Task: estimate the optB88-vdW//rev-vdW-DF2 result for the reaction H2O* → OH* + H* on Ru(10-15) precovered with 1.8 acac per nm² (1.69 nm² cell, acac: acetylacetonate) (remark: the same calculation in rev-vdW-DF2 missed its lab check on clean surfaces' barriers; the barrier may be far too high, as the path may not begin at the reactant's lowest pose).
Answer: activation barrier from the adsorbed reactant 1.12 eV and reverse activation barrier from the separately adsorbed products 1.59 eV